According to HISS, an H interstitial defect near the Al2O3–Al0.25Ga0.75N(0001) interface (4.6 Å into the Al0.25Ga0.75N from interface 1, the Ga face, (0001), of Al0.25Ga0.75N against Al2O3, bonded to 1 N at charge +1, bonded to 1 Al + 2 Ga at charge -1, Fermi level at the VBM of Al0.25Ga0.75N, against H2 molecules) (remark: one site in one model; its depth differs with its charge; not checked against measurements) has a formation energy (charge -1) of 5.50 eV. At the r2SCAN level, the nitrogen-on-oxygen substitutional defect in InGaZnO4 (amorphous) (at an O site originally bonded to Ga at 1.93 Å, Zn at 1.95 Å, Ga at 1.97 Å, Fermi level at the conduction band minimum, against ½N2 and ½O2) (remark: a learned potential made the glass; not checked against measurements, and a related check on crystals missed; one site in one model; includes a lasting rearrangement of the glass) shows a formation energy (charge +1) of 5.24 eV. At the rev-vdW-DF2 level, SiH2CH3(ads) on CoSi(100) with Co/Si termination (remark: this method missed its lab check) shows a formation energy (against CH4(g), SiH4(g) and H2(g)) of -1.02 eV. At the r2SCAN+rVV10//rev-vdW-DF2 level, SiH3SiH on the silicon-terminated PtSi(011) surface, Miller index referred to axes b < a < c (remark: the same calculation in rev-vdW-DF2 missed its lab check) shows a formation energy (against SiH4(g) and H2(g)) of -0.71 eV. At the RPBE//rev-vdW-DF2 level, CH3C(O)CHC(CH2)O adsorbed on Rh(111) (remark: the same calculation in rev-vdW-DF2 missed its lab check) shows a formation energy (against CH4(g), H2O(g) and H2(g)) of 6.87 eV. According to RPBE//rev-vdW-DF2, Ru(cyclo[CCHCHCHCHCH])(chd) adsorbed on Ru(10-11) (chd: 1,3-cyclohexadiene) (remark: the same calculation in rev-vdW-DF2 missed its lab check) has a formation energy (against Ru(s), CH4(g) and H2(g)) of 13.60 eV. At the RPBE//rev-vdW-DF2 level, PH2 adsorbed on Si-terminated Mo3Si(110) (remark: the same calculation in rev-vdW-DF2 missed its lab check) shows a formation energy (against PH3(g) and H2(g)) of -0.61 eV. At the rev-vdW-DF2 level, Al(CH2CHCH2)(C2H5)(ads) on RhAl(110) with Al/Rh termination (remark: this method missed its lab check; a bond is so stretched that an adsorbate may be little more than its pieces) shows a formation energy (against Al(s), CH4(g) and H2(g)) of 2.32 eV.